Calculated properties

tetragonal CaScPt2Ga in I-4m2 by r2SCAN -> ΔEf -1.07 eV/atom